## Cl-loss channel forming Au(PF3)⁻ in DEA to gaseous AuCl(PF3)
PBE0-D3(BJ)//ωB97X-D3(BJ) results
remark: not checked against measurements
0 K thermochemical limit for the reaction: 2.46 eV

## amorphous HfO2/amorphous SiO2 stack sandwiched between TiN(001) electrodes with 1.7 additional oxygen atoms/nm², N atom (bonded to 6 Ti at 1.91 to 2.47 Å; 2.2 Å from the defect's centre; 1.8 Å into the electrode from the electrode's outer plane against the amorphous HfO2) at interstitial O (3.2 Å into the electrode from the electrode's outer plane against the amorphous HfO2) in a stack
LAK ΔSCF on r2SCAN geometries results
remark: atoms' shifts narrowly missed their lab check; one small model of the interface
N 1s core-level binding energy referenced to EF and calibrated against one experimental peak: 396.57 eV
ΔEB(N 1s) relative to the electrode-interior average without the defect: -0.55 eV

## bare monoclinic ZrO2(-111), etch step Cl2(g) → Cl (on 1 O and 1 Zr) + Cl (on 2 Zr) (Cl2 breaking its Cl-Cl bond), 1.33 nm² cell
ωB97M-V//r2SCAN+rVV10 results
remark: not checked against measurements
initial-state adsorption energy E_ads (negative values indicate binding): -0.48 eV
energy of the product relative to the separated reactants: -1.54 eV

## NH2-terminated α-cristobalite SiO2(101) (4.9 NH2/nm²), C atom (in C9H24HfN3; bonded to 2 H, N and C; one of 3 alike) of the adsorbed product of the step N-H* + Hf(NEtMe)4 → N-Hf(NEtMe)3* + HNEtMe, surface coverage 0.61 nm⁻²
r2SCAN ΔSCF on r2SCAN+rVV10 geometries results
remark: its lab check passed, but had no case like this; one of several forms of this termination; the surface is metastable, as it has a lower form; the product may have lower forms
C 1s binding energy (referenced to the vacuum level of the adsorbate-free surface, calibrated to one measured line): 289.84 eV

## the reaction RuF5(g) + 7 [Al(CH3)2Cl]2(g) → RuAl2(s) + 5 Al(CH3)2F(g) + 7 Al(CH3)Cl2(g) + 11 CH3(g)
CCSD(T) with measured sublimation enthalpies and rev-vdW-DF2's formation energy of the solid results
298 K reaction enthalpy: 13.52 eV

## Ca+Si co-substituted AlN in the zinc blende structure (cation site fractions: Ca 25%, Si 25%), 0 GPa, Al24Ca12Si12N48 quasirandom supercell, single configuration
LDA results
remark: not checked against measurements
lattice parameter a: 4.487 angstrom

## indium phosphide InP (F-43m, no. 216), slip by 1/6[11-2] on the (111) plane, glide set, on the plane adjacent to a pre-existing intrinsic stacking fault, as in twinning
r2SCAN results
magnitude of the slip displacement vector: 2.412 angstrom

## baddeleyite-type HfO2, silver in an interstitial position, net spin moment: 1 μB for charge +2, 0 μB for charge +1
r2SCAN results
configuration-coordinate difference ΔQ between the q = +2 and q = +1 equilibrium geometries: 8.37 amu^½ Å
peak atomic displacement for the +2/+1 charge-state pair: 0.72 angstrom

## alpha-N4Si3 (P31c, no. 159), palladium in an interstitial position
r2SCAN results
remark: the spin is unsure; a lower state may be missing
number of singly occupied orbitals in the +1 charge state: 1
number of singly occupied orbitals in the 0 charge state: 0.0
number of singly occupied orbitals in the -2 charge state: 0.0
number of singly occupied orbitals in the -4 charge state: 0.0
m_loc(Pd), q = +1, PAW-sphere projection: 0.72 μ_B

## bare TiN(100) surface, Hf atom (bonded to 4 F, and to N of the surface) of intact adsorbed HfF4, surface coverage 0.86 nm⁻²
RPBE ΔSCF on r2SCAN+rVV10 geometries results
remark: its lab check passed, but had no case like this; its calibration, in a metal, may not carry over; less sure for a transition metal in a compound
Hf 4f7/2 core-level binding energy relative to EF (calibrated against one experimental peak): 16.36 eV

## SiClCH3(ads) → SiCH3(ads) + Cl(ads) on CoSi(100) with mixed Co/Si termination
rev-vdW-DF2 results
remark: this method missed its lab check
ETS − EIS, with the adsorbed reactant as initial state: 0.15 eV

## alpha-Al2O3, arsenic on the aluminum site, charge -1, spin 1/2, about C3 symmetry, nucleus: Al with 6 O at 1.89 to 1.95 Å, 3.11 Å from the atom with the most spin
PBEsol on HSE06 geometries results
remark: the isotropic part lacks core polarization
isotropic hyperfine parameter a for ²⁷Al: -1.86 MHz
b(²⁷Al) = (A∥ − A_iso)/2: 0.60 MHz